Calculated properties

Mg2RhIn3 (space group Pmma, No. 51), neutral interstitial H atom (H_i), periodic cell with 24 atoms by DFT-r2SCAN => density of states within about 0.4 eV of the Fermi level 0.279 states/eV per atom